When HfZr$_{2}$Pd$_{3}$Pt$_{6}$ in P4/mmm (spin-orbit: if heavy) is calculated with the Boltzmann equation for a metal (on r2SCAN's electron-phonon coupling, with PBEsol's spin-orbit correction), the phonon-limited electrical resistivity at 300 K (r2SCAN, including any spin-orbit correction) is 15.17 μΩ-cm, the r2SCAN electron-phonon resistivity at 300 K in the lowest-resistivity direction, including any SOC correction is 14.98 μΩ-cm, the resistivity anisotropy ρ$_{max}$/ρ$_{min}$ (r2SCAN, with any spin-orbit correction) is 1.04, the 300 K mean free path of conduction electrons is 60.4 nm, the r2SCAN Drude scattering time τ of electrons at 300 K, including any SOC correction is 75.5 fs and the 300 K resistivity of 8-nm-wide square nanowires from r2SCAN, corrected for spin-orbit interaction where applicable is 56.5 μΩ-cm.
We ran phonons alone in r2SCAN, at 300 K on MgV$_{2}$B$_{6}$ in R$\bar{3}$m (spin-orbit: if heavy) and found that its phonon-limited electrical resistivity at 300 K (r2SCAN, including any spin-orbit correction) is 14.60 μΩ-cm and its electron mean free path λ at 300 K (r2SCAN, with any SOC correction) is 23.7 nm.
When Ca4LaN3 in R-3m (spin-orbit: if heavy) is calculated with phonons alone in r2SCAN, at 300 K, the phonon-limited electrical resistivity at 300 K (r2SCAN, including any spin-orbit correction) is 14.40 μΩ-cm and the electron mean free path λ at 300 K (r2SCAN, with any SOC correction) is 29.2 nm.
When Sc2AsS in I41/amd (spin-orbit: if heavy) is calculated with phonons alone in r2SCAN, at 300 K, the phonon-limited electrical resistivity at 300 K (r2SCAN, including any spin-orbit correction) is 18.94 μΩ-cm and the electron mean free path λ at 300 K (r2SCAN, with any SOC correction) is 7.8 nm.
We ran the Boltzmann equation for a metal (on r2SCAN's electron-phonon coupling, with PBEsol's spin-orbit correction) on Sc$_{2}$AsTe in R$\bar{3}$m (spin-orbit: if heavy) and found that its phonon-limited electrical resistivity at 300 K (r2SCAN, including any spin-orbit correction) is 28.32 μΩ-cm, its smallest principal value of the phonon-limited resistivity tensor at 300 K is 19.39 μΩ-cm, its electrical resistivity anisotropy ratio (max/min) is 18.51, its electron mean free path λ at 300 K (r2SCAN, with any SOC correction) is 7.1 nm, its r2SCAN Drude scattering time τ of electrons at 300 K, including any SOC correction is 16.3 fs and its 300 K resistivity of 8-nm-wide square nanowires from r2SCAN, corrected for spin-orbit interaction where applicable is 29.9 μΩ-cm.
We ran phonons alone in r2SCAN, at 300 K on ScZrP$_{2}$ in P6$_{3}$/mmc (spin-orbit: if heavy) and found that its phonon-limited electrical resistivity at 300 K (r2SCAN, including any spin-orbit correction) is 39.61 μΩ-cm and its 300 K mean free path of conduction electrons is 6.7 nm.
When Sc$_{2}$PbC in R$\bar{3}$m (spin-orbit: if heavy) is calculated with the Boltzmann equation for a metal (on r2SCAN's electron-phonon coupling, with PBEsol's spin-orbit correction), the phonon-limited electrical resistivity at 300 K (r2SCAN, including any spin-orbit correction) is 26.17 μΩ-cm, the r2SCAN electron-phonon resistivity at 300 K in the lowest-resistivity direction, including any SOC correction is 18.79 μΩ-cm, the resistivity anisotropy ρ$_{max}$/ρ$_{min}$ (r2SCAN, with any spin-orbit correction) is 6.50, the electron mean free path λ at 300 K (r2SCAN, with any SOC correction) is 7.2 nm, the r2SCAN Drude scattering time τ of electrons at 300 K, including any SOC correction is 9.4 fs and the 300 K resistivity of 8-nm-wide square nanowires from r2SCAN, corrected for spin-orbit interaction where applicable is 29.5 μΩ-cm.
When CaMg$_{5}$Au in Cmcm (spin-orbit: if heavy) is calculated with the Boltzmann equation for a metal (on r2SCAN's electron-phonon coupling, with PBEsol's spin-orbit correction), the phonon-limited electrical resistivity at 300 K (r2SCAN, including any spin-orbit correction) is 13.50 μΩ-cm, the r2SCAN electron-phonon resistivity at 300 K in the lowest-resistivity direction, including any SOC correction is 10.17 μΩ-cm, the resistivity anisotropy ρ$_{max}$/ρ$_{min}$ (r2SCAN, with any spin-orbit correction) is 1.85, the electron mean free path λ at 300 K (r2SCAN, with any SOC correction) is 12.8 nm, the electron mean free time in the Drude model at 300 K is 15.7 fs and the 300 K resistivity of 8-nm-wide square nanowires from r2SCAN, corrected for spin-orbit interaction where applicable is 20.6 μΩ-cm.
We ran phonons alone in r2SCAN, at 300 K on CaZn in Pm$\bar{3}$m (spin-orbit: if heavy) and found that its phonon-limited electrical resistivity at 300 K (r2SCAN, including any spin-orbit correction) is 14.15 μΩ-cm and its electron mean free path λ at 300 K (r2SCAN, with any SOC correction) is 7.5 nm.
When NiPt2Sn4 in R-3m (spin-orbit: if heavy) is calculated with the Boltzmann equation for a metal (on r2SCAN's electron-phonon coupling, with PBEsol's spin-orbit correction), the phonon-limited electrical resistivity at 300 K (r2SCAN, including any spin-orbit correction) is 10.78 μΩ-cm, the smallest principal value of the phonon-limited resistivity tensor at 300 K is 8.47 μΩ-cm, the electrical resistivity anisotropy ratio (max/min) is 2.80, the electron mean free path λ at 300 K (r2SCAN, with any SOC correction) is 12.4 nm, the r2SCAN Drude scattering time τ of electrons at 300 K, including any SOC correction is 13.2 fs and the 300 K resistivity of 8-nm-wide square nanowires from r2SCAN, corrected for spin-orbit interaction where applicable is 20.5 μΩ-cm.
We ran phonons alone in r2SCAN, at 300 K on L12 ScGa$_{3}$ (spin-orbit: if heavy) and found that its phonon-limited electrical resistivity at 300 K (r2SCAN, including any spin-orbit correction) is 12.63 μΩ-cm and its electron mean free path λ at 300 K (r2SCAN, with any SOC correction) is 8.2 nm.
When Li4Ag3Se in Cmcm (spin-orbit: if heavy) is calculated with phonons alone in r2SCAN, at 300 K, the phonon-limited electrical resistivity at 300 K (r2SCAN, including any spin-orbit correction) is 13.66 μΩ-cm and the electron mean free path λ at 300 K (r2SCAN, with any SOC correction) is 18.4 nm.
We ran phonons alone in r2SCAN, at 300 K on ordered ScGa$_{0.5}$Al$_{2.5}$ in I4/mmm (spin-orbit: if heavy) and found that its phonon-limited electrical resistivity at 300 K (r2SCAN, including any spin-orbit correction) is 7.55 μΩ-cm and its electron mean free path λ at 300 K (r2SCAN, with any SOC correction) is 19.6 nm.